Calculated properties

Task: estimate the r²SCAN+rVV10 result for the etch step COF2(g) → COF (on 2 Si) + F (on 1 Si) (COF2 breaking its C-F bond) on bare Si(100), with buckled dimers (p(2×2)) (1.18 nm² cell) (remark: not checked against measurements; the path starts from an adduct; the saddle covers only a later part of the step; the saddle covers only part of the step).
Answer: reverse barrier 1.94 eV

Q: What does r2SCAN give for a regular C-O bond near the SiO₂/4H-SiC(11̄00) interface (0.4 Å into the amorphous SiO2 from interface 1, total charge 0, reaction: C-O + H2O → C-OH + H-O) (remark: one path at one site in one model; may include a change elsewhere in the stack; the products have a lower arrangement; not checked against measurements)?
A: The reverse barrier is 1.30 eV.

Q: What does r²SCAN+rVV10 give for the reaction O-H* + SiH(NMe2)3 → O-SiH(NMe2)2* + HNMe2 (first ligand exchange) on hydroxylated monoclinic HfO2(-111), with 2.3 terminal OH and 2.3 bridging OH per nm² (1.31 nm² cell) (remark: this method missed its lab check on barriers; a higher saddle may lie on the way; other bonds change too; the by-product is still bonded)?
A: The reverse barrier (from the adsorbed products) is 0.20 eV.

Task: estimate the RPBE//r²SCAN+rVV10 result for the etch step *GaF2 + HF(g) → *GaF2-F + H (on 1 N) (HF splitting its H-F bond) on GaN (0001) slab carrying 0.75 F per top Ga (1.05 nm² cell) (remark: not checked against measurements; other bonds change too; the polar slab has an unscreened field; the product isn't quite the equation's).
Answer: reverse barrier 0.64 eV

Q: What does HSE06-D3(BJ)//r²SCAN+rVV10 give for the etch step *GaBr + HBr(g) → *GaBr-Br + H (on 1 P), where Br is shared with Ga (HBr splitting its H-Br bond; once the site has reacted with 1 HBr) on clean GaP(110) (1.25 nm² cell) (remark: not checked against measurements; a barrierless path may exist; a higher saddle may lie on the way; the product is barely a minimum; the saddle covers only a later part of the step; the saddle covers only part of the step)?
A: The reverse barrier is -0.02 eV.

Task: estimate the r2SCAN result for threefold-coordinated Si atom bonded to two Si and one O, close to the HfSiO₄/Si(001) interface (0.7 Å into the Si from interface 1, the upper (001) face of Si against HfSiO4, total charge -1, reaction: Si-H → H in one of that atom's back bonds) (remark: one path at one site in one model; the end is hardly a minimum; a carrier stays in the bands, so the reacting atoms have another charge; the same calculation in HSE06 missed its lab check).
Answer: reverse barrier 0.02 eV and reaction energy (final less initial state) 1.91 eV

Task: estimate the rev-vdW-DF2//r²SCAN+rVV10 result for the etch step (*O)2SiF2 + HCl(g) + NH3(g) → (*O)SiClF2 + *OH + NH3(g) (HCl breaking the Si-O back bond, with NH3 as the proton's relay; once the site has reacted with 1 HF) on noncrystalline SiO₂ surface with 4.1 OH per 100 Å² (at the Si that starts bonded to F at 1.57, F at 1.58, O at 1.60 and O at 1.61 Å, whose 1.61 Å bond breaks, 1.45 nm² cell) (remark: r2SCAN+rVV10 missed its lab check on barriers; a higher saddle may lie on the way; one patch of a glass that a learned potential made; one site of one small amorphous model; the product is barely a minimum; the saddle covers only a later part of the step; the saddle covers only part of the step; the surface is metastable, as it has a lower form).
Answer: reverse barrier (from the adsorbed products) 0.02 eV

Q: What does r²SCAN+rVV10 give for V_O near the m-HfO₂(001)/a-SiO₂ interface (6.0 Å into the amorphous SiO2 from interface 1, total charge 0, reaction: Si-Si + HCl → Si-Cl + H-Si) (remark: one path at one site in one model; not checked against measurements)?
A: The reverse barrier is 1.93 eV.

Task: estimate the r²SCAN+rVV10 result for the reaction SnCl2(g) → SnCl2* (addition to dangling bonds; the Sn atom bridges the two sites) at neighbouring atoms of two dimers in one row (bare Ge and bare Ge) on bare germanium (001) wafer surface, 2×1 reconstructed (2.56 nm² cell) (remark: this method missed its lab check on barriers; a barrierless path may exist; a lower path may exist; other bonds change too; the saddle may be that of another motion).
Answer: reverse barrier 0.51 eV

Task: estimate the r²SCAN+rVV10 result for the reaction Si2H5* → SiH(SiH3)* + H* (decomposition of an adsorbed fragment; the group's H moves to a surface Si atom that is three or more bonds from its site, and its Si atom bonds to a surface Si atom that is bonded to its site) at the two atoms of one dimer (Si-Si2H5 and Si-H) on Si₀.₅Ge₀.₅(001)-(2×1) at the Si in-plane lattice parameter (ε = −2.0%), otherwise clean (2.36 nm² cell) (remark: this method missed its lab check on barriers; a lower path may exist; a spin crossing wasn't calculated; a state with two lone dangling bonds may have a lower, spin-polarized form; a structure isn't fully relaxed; one random arrangement of the alloy).
Answer: reverse barrier 0.84 eV

Q: What does r2SCAN give for a regular Si-Si bond near the interface of SiO2 on Si0.75Ge0.25(001) strained to Si (1.6 Å into the Si0.75Ge0.25 from interface 1, total charge 0, reaction: Si-Si + H2S → Si-SH + H-Si) (remark: one path at one site in one model; an end point may not be fully relaxed; more than one step, with one saddle converged; the products have a lower arrangement; not checked against measurements)?
A: The reverse barrier is 0.98 eV.

Q: What does RPBE//r²SCAN+rVV10 give for the etch step (*N)2(*NH)SiF + HF(g) → (*N)2SiF2···*NH2 (HF adding across the Si-N back bond (to *NH)) on Si₃N₄ (amorphous, surface F: 4.3 nm⁻², surface NH: 4.3 nm⁻²) (at the Si that starts bonded to F at 1.59, N at 1.69, N at 1.80 and N at 1.84 Å, 1.16 nm² cell) (remark: r2SCAN+rVV10 missed its lab check on barriers; its edge-sharing tetrahedra may be unusually reactive; one patch of a glass that a learned potential made; one site of one small amorphous model; other bonds change too; the surface is metastable, as it has a lower form)?
A: The reverse barrier is 4.20 eV.

Q: What does r²SCAN+rVV10 give for a Si dangling bond back-bonded to three Si atoms near the Al₂O₃/Si(001) interface (0.5 Å into the Si from interface 2, the lower (001) face of Si against Al2O3, total charge 0, reaction: among the atoms of Si-Cl + H2O, a step that breaks Si-Cl, Al-O and O-H and forms Si-O, Al-Cl and O-H) (remark: one path at one site in one model; a more direct path may be much lower; the products have a lower arrangement; not checked against measurements)?
A: The reverse barrier is 1.03 eV.

Q: What does r²SCAN+rVV10 give for the etch step SOCl2(g) → Cl (on 2 La) + SOCl (on 1 La and 1 O), with the surface's La-O formed (SOCl2 breaking its S-Cl bond) on h-La₂O₃(0001), bare (1.20 nm² cell) (remark: not checked against measurements; a barrierless path may exist; the path starts from an adduct; the saddle covers only a later part of the step; the saddle covers only part of the step)?
A: The reverse barrier is 1.50 eV.

Task: estimate the r²SCAN+rVV10 result for the etch step *InF + HF(g) → *InF-F + H (on 1 As) (HF splitting its H-F bond; once the site has reacted with 1 HF) on bare In0.5Ga0.5As(110) (1.46 nm² cell) (remark: not checked against measurements; a higher saddle may lie on the way; other bonds change too; the alloy is an ordered stand-in; the product isn't quite the equation's; the saddle covers only a later part of the step; the saddle covers only part of the step).
Answer: reverse barrier 0.46 eV

Task: estimate the RPBE//r²SCAN+rVV10 result for the reaction WCl4* → WCl3* + Cl* (further dissociation; following WCl5 → WCl4* + Cl*; the grafted W is bonded to four Ta of the surface) on bare Ta(110) (1.23 nm² cell) (remark: not checked against measurements; other bonds change too; the starting surface has a lower form).
Answer: reverse barrier 1.72 eV

Task: estimate the r²SCAN+rVV10 result for the reaction MoO2Cl* → MoO2* + Cl* (further dissociation; following MoO2Cl2 → MoO2Cl* + Cl*; the grafted Mo is bonded to one N and one Ta of the surface) on bare cubic TaN(100), distorted (1.54 nm² cell) (remark: not checked against measurements; a higher saddle may lie on the way; its electronic state is in doubt; other bonds change too; the forward barrier counts from a state in which a bond has already changed; the ideal slab's distortion is peculiar to this cell; the saddle covers only a later part of the step; the saddle covers only part of the step; the saddle may be that of another motion; the starting surface has a lower form).
Answer: reverse barrier 0.34 eV

Q: What does HSE06 give for an As dangling-bond defect (two Ga back bonds) in the near-interface region of the Al₂O₃/GaAs(001) stack with As-terminated GaAs (0.7 Å into the GaAs from interface 1, the upper As-terminated (001) face of GaAs against Al2O3, total charge 0, reaction: As-H + H′2 → As-H′ + HH′) (remark: one path at one site in one model; an end point may not be fully relaxed; more than one step, with one saddle converged; not checked against measurements)?
A: The reverse barrier is 1.14 eV.

Q: What does r²SCAN+rVV10 give for a Ge dangling bond (backed by two Ge and one O) near the interface of SiO2 on Ge(001) (0.6 Å into the Ge from interface 1, total charge 0, reaction: Ge• + HCl → Ge-Cl + H) (remark: one path at one site in one model; a route with other bond changes is lower; the released atom ends up bonded, not free; an end point may not be fully relaxed; may include a change elsewhere in the stack; more than one step, with one saddle converged; not checked against measurements)?
A: The reverse barrier is 0.67 eV.

Task: estimate the ωB97M-V//r²SCAN+rVV10 result for the etch step *TiCl3 + HCl(g) → *TiCl3-Cl + H (on 1 Cl) (HCl splitting its H-Cl bond; once the site has reacted with 3 HCl) on unmodified anatase TiO₂(001) (1.28 nm² cell) (remark: not checked against measurements; a barrierless path may exist; a higher saddle may lie on the way; other bonds change too; the product isn't quite the equation's; the saddle covers only a later part of the step; the saddle covers only part of the step; the surface is metastable, as it has a lower form).
Answer: reverse barrier 0.42 eV

Task: estimate the r²SCAN+rVV10 result for the reaction CH3* + H* → CH4(g) (recombinative desorption) at two bonded surface atoms (In-CH3 and N-H) on otherwise bare InN(112̄0) (1.40 nm² cell) (remark: this method missed its lab check on barriers; a higher saddle may lie on the way; the saddle covers only a later part of the step; the saddle covers only part of the step; the surface rearranged as it relaxed).
Answer: reverse barrier (from the adsorbed products) 0.89 eV

Q: What does HISS give for O vacancy in the vicinity of the a-SiO₂/a-Al₂O₃ interface (2.1 Å into the amorphous Al2O3 from interface 1, total charge +2, reaction: H in the O vacancy + H on a nearby anion → the vacancy + H2) (remark: one path at one site in one model; an end point may not be fully relaxed; may include a change elsewhere in the stack; not checked against measurements)?
A: The reverse barrier is 1.13 eV.

Q: What does r2SCAN give for an N vacancy near the interface of Si₃N₄ on polar Al₀.₂₅Ga₀.₇₅N surfaces (5.9 Å into the Al0.25Ga0.75N from interface 2, the N face, (000-1), of Al0.25Ga0.75N against Si3N4, total charge +1, reaction: the N vacancy + H2 → 2 H on its cations) (remark: one path at one site in one model; not checked against measurements)?
A: The reverse barrier is 2.23 eV.

Task: estimate the r²SCAN+rVV10 result for the reaction O-H* + Ga(NMe2)3 → O-Ga(NMe2)2* + HNMe2 (first ligand exchange) on hydroxylated Al₂O₃(0001) of the α phase, with 15.3 bridging OH groups per nm² (1.37 nm² cell) (remark: this method missed its lab check on barriers; a lower path may exist; other bonds change too).
Answer: reverse barrier (from the adsorbed products) 0.69 eV and overall barrier (largest rise from any state to a later one, desorption included) 0.77 eV